Compound, Space group, System, Method, V/N [Å³/atom]
orthorhombic TaNb2N3, Cmcm, Cmcm order with 44% unlike pairs, DFT (PBE), 11
MgAl2TiO6, P4/mmm, -, rigid-ion Morse (force field), 10
HfTi7Si7Ge, Pm, at 3 GPa, DFT (r2SCAN), 15
BeZnSeTe, R3m, -, PET-OMat-S (machine-learned potential), 23